Relaxed structures from a DFT study of (2,4-dimethylpentadienyl)(ethylcyclopentadienyl)ruthenium adsorbed on bare β-Mo2N(001)

They can include metastable forms and reference structures, such as a clean host or a free molecule. Learned potentials proposed many of the starting structures, and made any amorphous part.

A slab (C14H20Mo64N32Ru), relaxed in r2SCAN+rVV10 with the first 48 atoms held:
131
Lattice="12.0144 0 0 0 12.0144 0 0 0 30" pbc="T T F"
Mo 3.004 0 5
Mo 9.011 0 5
Mo 0 3.004 5
Mo 6.007 3.004 5
Mo 3.004 6.007 5
Mo 9.011 6.007 5
Mo 0 9.011 5
Mo 6.007 9.011 5
N 4.505 1.502 5.111
N 10.513 1.502 5.111
N 1.502 4.505 5.111
N 7.509 4.505 5.111
N 4.505 7.509 5.111
N 10.513 7.509 5.111
N 1.502 10.513 5.111
N 7.509 10.513 5.111
Mo 0 0 5.221
Mo 6.007 0 5.221
Mo 3.004 3.004 5.221
Mo 9.011 3.004 5.221
Mo 0 6.007 5.221
Mo 6.007 6.007 5.221
Mo 3.004 9.011 5.221
Mo 9.011 9.011 5.221
Mo 1.502 1.502 6.975
Mo 7.509 1.502 6.975
Mo 4.505 4.505 6.975
Mo 10.513 4.505 6.975
Mo 1.502 7.509 6.975
Mo 7.509 7.509 6.975
Mo 4.505 10.513 6.975
Mo 10.513 10.513 6.975
N 3.004 0 7.085
N 9.011 0 7.085
N 0 3.004 7.085
N 6.007 3.004 7.085
N 3.004 6.007 7.085
N 9.011 6.007 7.085
N 0 9.011 7.085
N 6.007 9.011 7.085
Mo 4.505 1.502 7.196
Mo 10.513 1.502 7.196
Mo 1.502 4.505 7.196
Mo 7.509 4.505 7.196
Mo 4.505 7.509 7.196
Mo 10.513 7.509 7.196
Mo 1.502 10.513 7.196
Mo 7.509 10.513 7.196
N 1.505 1.492 9.04
Mo 2.994 2.988 8.999
Mo 9.003 3.018 8.96
N 7.508 1.522 9.092
N 4.485 4.507 9.071
N 10.519 4.505 9.055
N 1.486 7.507 9.085
N 7.506 7.502 9.078
N 4.515 10.52 9.074
N 10.53 10.514 9.071
Mo 0.046 0.022 9.212
Mo 6.035 0.037 9.226
Mo 5.979 5.999 9.194
Mo 11.971 6.004 9.22
Mo 2.99 9.009 9.18
Mo 9.024 9.001 9.175
Mo 0.016 3.006 9.309
Mo 6.032 3.055 9.304
Mo 2.974 6.002 9.292
Mo 9.054 6.046 9.283
Mo 0.004 9.006 9.307
Mo 6.022 9.031 9.295
Mo 2.976 11.967 9.277
Mo 9.021 11.979 9.293
Mo 1.501 4.498 10.923
Mo 10.453 1.496 10.971
N 2.957 3.045 11.035
N 9.012 3.024 10.986
Mo 7.51 4.474 10.997
Mo 4.493 7.538 10.957
Mo 10.505 7.511 10.984
Mo 1.511 10.495 10.97
Mo 7.525 10.492 10.961
Mo 10.529 10.478 11.048
Mo 1.521 1.412 11.138
Mo 4.442 1.488 11.129
Mo 10.549 4.527 11.072
Mo 4.65 4.599 11.123
Mo 1.521 7.48 11.066
Mo 7.529 7.529 11.058
Mo 4.523 10.501 11.053
Mo 7.491 1.451 11.159
N 0.005 6.036 11.411
N 6.048 6.125 11.363
N 3.001 9.011 11.376
N 9.035 9.008 11.389
N 6.034 11.905 11.379
N 12.001 11.96 11.37
Ru 5.805 2.968 12.589
C 8.737 1.2 13.237
C 10.135 1.618 13.202
H 3.236 4.3 13.152
C 2.8 1.142 13.323
C 1.616 1.948 13.333
H 3.427 11.059 13.438
H 1.659 11.288 13.408
H 8.445 0.188 13.49
H 10.906 0.932 13.535
C 4.168 1.626 13.591
C 7.942 2.352 13.569
H 1.716 3.002 13.569
C 10.146 3.018 13.587
C 4.226 4.19 13.601
H 7.687 5.272 13.684
H 10.096 6.01 13.708
H 0.755 1.49 13.807
C 8.852 3.469 13.799
H 11.055 3.581 13.785
C 2.609 11.714 13.76
H 4.753 0.806 14.014
H 7.041 2.24 14.188
C 4.565 2.913 14.217
H 4.5 5.067 14.185
C 8.421 4.796 14.351
C 9.557 5.764 14.632
H 2.579 11.671 14.857
H 9.178 6.698 15.049
H 7.865 4.605 15.28
H 10.278 5.344 15.337
C 5.026 2.88 15.652
H 5.612 1.984 15.87
H 5.625 3.76 15.895
H 4.161 2.873 16.326

A slab (C14H20Mo64N32Ru), relaxed in r2SCAN+rVV10 with the first 48 atoms held:
131
Lattice="12.0144 0 0 0 12.0144 0 0 0 30" pbc="T T F"
Mo 3.004 0 5
Mo 9.011 0 5
Mo 0 3.004 5
Mo 6.007 3.004 5
Mo 3.004 6.007 5
Mo 9.011 6.007 5
Mo 0 9.011 5
Mo 6.007 9.011 5
N 4.505 1.502 5.111
N 10.513 1.502 5.111
N 1.502 4.505 5.111
N 7.509 4.505 5.111
N 4.505 7.509 5.111
N 10.513 7.509 5.111
N 1.502 10.513 5.111
N 7.509 10.513 5.111
Mo 0 0 5.221
Mo 6.007 0 5.221
Mo 3.004 3.004 5.221
Mo 9.011 3.004 5.221
Mo 0 6.007 5.221
Mo 6.007 6.007 5.221
Mo 3.004 9.011 5.221
Mo 9.011 9.011 5.221
Mo 1.502 1.502 6.975
Mo 7.509 1.502 6.975
Mo 4.505 4.505 6.975
Mo 10.513 4.505 6.975
Mo 1.502 7.509 6.975
Mo 7.509 7.509 6.975
Mo 4.505 10.513 6.975
Mo 10.513 10.513 6.975
N 3.004 0 7.085
N 9.011 0 7.085
N 0 3.004 7.085
N 6.007 3.004 7.085
N 3.004 6.007 7.085
N 9.011 6.007 7.085
N 0 9.011 7.085
N 6.007 9.011 7.085
Mo 4.505 1.502 7.196
Mo 10.513 1.502 7.196
Mo 1.502 4.505 7.196
Mo 7.509 4.505 7.196
Mo 4.505 7.509 7.196
Mo 10.513 7.509 7.196
Mo 1.502 10.513 7.196
Mo 7.509 10.513 7.196
Mo 0 5.997 9.006
Mo 6.019 6.021 8.999
N 7.507 7.518 9.04
N 1.503 1.511 9.08
N 7.527 1.505 9.084
N 4.527 4.504 9.063
N 10.511 4.51 9.052
N 1.505 7.485 9.083
N 4.495 10.506 9.078
N 10.495 10.511 9.067
Mo 6.023 -0.001 9.179
Mo 12.003 0.009 9.17
Mo 3.035 3.008 9.187
Mo 9.047 3.007 9.206
Mo 2.974 8.975 9.224
Mo 8.972 8.979 9.217
Mo 6.027 2.999 9.287
Mo 11.963 2.962 9.279
Mo 2.982 5.956 9.298
Mo 9 6.003 9.312
Mo 11.988 9.03 9.283
Mo 6.045 9.063 9.282
Mo 2.991 12.007 9.294
Mo 8.994 12.002 9.305
Mo 7.501 4.51 10.918
Mo 1.489 10.558 10.949
Mo 4.51 1.486 10.957
Mo 10.52 1.491 10.975
Mo 1.503 4.555 11.002
N 6.05 5.966 11.042
Mo 10.62 7.506 11.014
Mo 7.501 10.522 10.975
Mo 10.488 10.544 11.043
Mo 1.467 1.505 11.061
Mo 7.471 1.518 11.064
Mo 4.353 4.421 11.111
Mo 10.428 4.447 11.066
N -0.001 5.966 11.065
Mo 4.584 7.504 11.13
Mo 7.508 7.594 11.138
Mo 1.547 7.671 11.148
Mo 4.492 10.55 11.056
N 6.008 0.001 11.379
N 11.989 0.001 11.382
N 2.961 2.899 11.362
N 8.981 2.947 11.397
N 9.035 9.054 11.381
N 3.012 9.15 11.378
Ru 3.122 6.06 12.578
H 5.682 4.729 13.124
C 0.294 8.207 13.12
H 9.766 5.012 13.162
C 7.398 7.052 13.345
C 11.06 7.447 13.252
C 6.236 7.876 13.343
H 0.313 9.281 13.275
H 7.413 9.721 13.44
H 5.648 9.983 13.435
C 4.846 7.427 13.53
C 4.692 4.866 13.572
H 7.287 5.996 13.566
C 1.386 7.377 13.597
H 10.162 7.962 13.586
C 11.437 6.161 13.818
H 8.278 7.495 13.799
C 6.448 9.315 13.775
H 4.266 8.269 13.917
H 11.068 4.065 13.962
C 10.509 5.005 14
C 0.777 6.131 14.048
H 2.206 7.868 14.11
H 4.403 3.999 14.165
C 4.387 6.158 14.179
H 1.309 5.291 14.484
H 6.456 9.362 14.873
H 8.971 4.217 15.323
C 9.681 5.046 15.288
H 9.123 5.979 15.368
C 3.962 6.222 15.623
H 3.362 7.11 15.835
H 3.384 5.339 15.905
H 10.342 4.971 16.153
H 4.843 6.26 16.275

A slab (C14H20Mo64N32Ru), relaxed in rev-vdW-DF2 with the first 48 atoms held:
131
Lattice="12.0456 0 0 0 12.0456 0 0 0 30.078" pbc="T T F"
Mo 3.012 0 5.013
Mo 9.034 0 5.013
Mo 0 3.012 5.013
Mo 6.023 3.012 5.013
Mo 3.012 6.023 5.013
Mo 9.034 6.023 5.013
Mo 0 9.034 5.013
Mo 6.023 9.034 5.013
N 4.517 1.506 5.124
N 10.54 1.506 5.124
N 1.506 4.517 5.124
N 7.529 4.517 5.124
N 4.517 7.529 5.124
N 10.54 7.529 5.124
N 1.506 10.54 5.124
N 7.529 10.54 5.124
Mo 0 0 5.235
Mo 6.023 0 5.235
Mo 3.012 3.012 5.235
Mo 9.034 3.012 5.235
Mo 0 6.023 5.235
Mo 6.023 6.023 5.235
Mo 3.012 9.034 5.235
Mo 9.034 9.034 5.235
Mo 1.506 1.506 6.993
Mo 7.529 1.506 6.993
Mo 4.517 4.517 6.993
Mo 10.54 4.517 6.993
Mo 1.506 7.529 6.993
Mo 7.529 7.529 6.993
Mo 4.517 10.54 6.993
Mo 10.54 10.54 6.993
N 3.012 0 7.103
N 9.034 0 7.103
N 0 3.012 7.103
N 6.023 3.012 7.103
N 3.012 6.023 7.103
N 9.034 6.023 7.103
N 0 9.034 7.103
N 6.023 9.034 7.103
Mo 4.517 1.506 7.215
Mo 10.54 1.506 7.215
Mo 1.506 4.517 7.215
Mo 7.529 4.517 7.215
Mo 4.517 7.529 7.215
Mo 10.54 7.529 7.215
Mo 1.506 10.54 7.215
Mo 7.529 10.54 7.215
N 1.505 1.512 9.104
N 7.543 1.506 9.107
N 4.532 4.513 9.082
N 10.534 4.52 9.078
Mo 6.031 6.039 9.053
Mo 12.044 6.016 9.06
N 1.509 7.511 9.1
N 7.527 7.539 9.06
N 4.508 10.534 9.101
N 10.522 10.539 9.094
Mo 12.036 0.008 9.194
Mo 3.041 3.012 9.206
Mo 9.062 3.011 9.223
Mo 2.985 9.002 9.243
Mo 9 9.004 9.24
Mo 6.037 12.043 9.2
Mo 6.04 3.005 9.306
Mo 12.001 2.975 9.298
Mo 2.99 5.978 9.311
Mo 9.021 6.023 9.329
Mo 6.056 9.08 9.301
Mo 12.022 9.056 9.299
Mo 3 12.039 9.316
Mo 9.019 12.035 9.323
Mo 4.523 1.493 11
Mo 10.547 1.498 11.012
Mo 7.522 4.516 10.96
Mo 1.513 4.557 11.038
Mo 1.499 10.586 10.994
Mo 7.526 10.553 11.012
Mo 1.48 1.509 11.093
Mo 7.502 1.522 11.096
Mo 4.386 4.456 11.142
Mo 10.467 4.472 11.092
N 0.001 5.981 11.124
N 6.062 5.98 11.103
Mo 10.641 7.529 11.058
Mo 4.506 10.576 11.087
Mo 10.519 10.572 11.077
Mo 4.581 7.529 11.164
Mo 7.517 7.602 11.17
Mo 1.535 7.673 11.175
N 6.026 0.004 11.391
N 12.025 0.005 11.396
N 2.984 2.922 11.374
N 9.015 2.967 11.409
N 9.052 9.071 11.398
N 3.018 9.156 11.394
Ru 3.092 6.066 12.623
H 5.695 4.757 13.168
H 9.826 4.949 13.244
C 0.27 8.223 13.15
C 11.076 7.451 13.308
H 0.278 9.307 13.297
C 7.391 7.119 13.397
C 6.215 7.93 13.391
H 7.366 9.808 13.458
H 5.583 10.035 13.484
C 4.693 4.892 13.613
H 7.292 6.056 13.629
C 1.382 7.408 13.631
C 4.829 7.461 13.565
H 10.164 7.961 13.636
H 8.272 7.582 13.849
C 6.408 9.378 13.813
C 11.468 6.17 13.883
H 4.226 8.302 13.941
H 11.129 4.072 14.129
C 10.551 5.009 14.106
C 0.787 6.157 14.103
H 4.405 4.016 14.208
C 4.382 6.186 14.222
H 2.19 7.928 14.153
H 1.327 5.33 14.571
H 6.436 9.429 14.919
H 8.989 4.259 15.438
C 9.689 5.106 15.374
H 9.105 6.036 15.393
C 3.979 6.253 15.675
H 3.368 7.143 15.895
H 3.411 5.359 15.975
H 10.334 5.089 16.264
H 4.876 6.306 16.318

A slab (C14H20Mo64N32Ru), relaxed in vdW-DF2 with the first 48 atoms held:
131
Lattice="12.3616 0 0 0 12.3616 0 0 0 30.867" pbc="T T F"
Mo 3.091 0 5.144
Mo 9.271 0 5.144
Mo 0 3.091 5.144
Mo 6.181 3.091 5.144
Mo 3.091 6.181 5.144
Mo 9.271 6.181 5.144
Mo 0 9.271 5.144
Mo 6.181 9.271 5.144
N 4.635 1.545 5.259
N 10.817 1.545 5.259
N 1.545 4.635 5.259
N 7.726 4.635 5.259
N 4.635 7.726 5.259
N 10.817 7.726 5.259
N 1.545 10.817 5.259
N 7.726 10.817 5.259
Mo 0 0 5.372
Mo 6.181 0 5.372
Mo 3.091 3.091 5.372
Mo 9.271 3.091 5.372
Mo 0 6.181 5.372
Mo 6.181 6.181 5.372
Mo 3.091 9.271 5.372
Mo 9.271 9.271 5.372
Mo 1.545 1.545 7.177
Mo 7.726 1.545 7.177
Mo 4.635 4.635 7.177
Mo 10.817 4.635 7.177
Mo 1.545 7.726 7.177
Mo 7.726 7.726 7.177
Mo 4.635 10.817 7.177
Mo 10.817 10.817 7.177
N 3.091 0 7.29
N 9.271 0 7.29
N 0 3.091 7.29
N 6.181 3.091 7.29
N 3.091 6.181 7.29
N 9.271 6.181 7.29
N 0 9.271 7.29
N 6.181 9.271 7.29
Mo 4.635 1.545 7.404
Mo 10.817 1.545 7.404
Mo 1.545 4.635 7.404
Mo 7.726 4.635 7.404
Mo 4.635 7.726 7.404
Mo 10.817 7.726 7.404
Mo 1.545 10.817 7.404
Mo 7.726 10.817 7.404
Mo 6.207 6.194 9.245
N 10.811 4.649 9.339
Mo 12.358 6.167 9.314
N 7.728 7.74 9.296
N 10.806 10.813 9.345
Mo 12.354 0.014 9.435
N 7.75 1.547 9.357
N 1.55 1.558 9.361
N 4.665 4.637 9.375
N 1.547 7.709 9.363
N 4.632 10.806 9.36
Mo 6.198 12.358 9.444
Mo 3.112 3.098 9.473
Mo 9.312 3.088 9.469
Mo 3.049 9.245 9.489
Mo 9.243 9.242 9.489
Mo 6.195 3.079 9.59
Mo 12.323 3.061 9.592
Mo 3.069 6.148 9.595
Mo 9.259 6.215 9.629
Mo 6.26 9.329 9.599
Mo 12.344 9.297 9.609
Mo 3.078 12.346 9.603
Mo 9.256 12.351 9.605
Mo 7.693 4.635 11.241
Mo 4.656 1.509 11.305
Mo 10.83 1.544 11.315
Mo 7.715 10.838 11.322
Mo 1.526 10.874 11.288
Mo 1.504 1.557 11.403
Mo 7.693 1.572 11.4
Mo 10.722 4.558 11.395
Mo 1.562 4.714 11.354
N 0.002 6.139 11.433
N 6.252 6.173 11.351
Mo 4.63 7.622 11.395
Mo 10.927 7.725 11.369
Mo 4.624 10.816 11.397
Mo 10.788 10.853 11.381
Mo 4.436 4.532 11.47
Mo 1.62 7.848 11.49
Mo 7.766 7.808 11.488
N 12.328 0.007 11.705
N 3.042 2.959 11.709
N 9.236 3.039 11.73
N 9.3 9.334 11.711
N 3.097 9.404 11.71
N 6.183 12.352 11.702
Ru 3.419 6.27 13.067
H 6.062 5.103 13.68
C 0.309 8.465 13.69
H 0.398 9.542 13.686
C 7.527 7.506 13.835
C 11.382 7.771 13.764
H 9.923 5.31 13.885
H 7.588 6.433 14.004
H 10.476 8.328 13.978
H 7.184 10.123 13.987
C 5.093 5.065 14.161
C 1.321 7.594 14.197
H 8.437 7.996 14.182
C 11.658 6.48 14.39
C 6.341 8.147 14.385
H 4.844 4.087 14.559
C 0.655 6.382 14.637
H 2.26 7.974 14.578
C 10.649 5.405 14.712
C 6.494 9.638 14.685
H 5.542 10.173 14.652
H 11.16 4.441 14.802
C 5.133 7.577 14.791
C 4.629 6.202 14.911
H 1.142 5.518 15.067
H 4.459 8.291 15.263
H 6.917 9.768 15.688
C 9.852 5.668 16.018
H 9.332 6.626 15.976
H 3.242 5.002 16.096
H 9.108 4.884 16.18
C 3.827 5.92 16.186
H 3.151 6.738 16.443
H 10.531 5.684 16.873
H 4.519 5.791 17.027
